First-principles data

According to r2SCAN+rVV10, PtSeS (P3m1) (at 600 K) has a median v_g of heat-carrying phonons along the κ_max direction of 2.4 km s⁻¹ and a median relaxation time τ of the heat carriers in the direction of maximum thermal conductivity of 16 ps.